SbAsTa2O8 (Pnn2); LDA; reciprocal of the direction-averaged inverse hole effective mass: 3.354 m0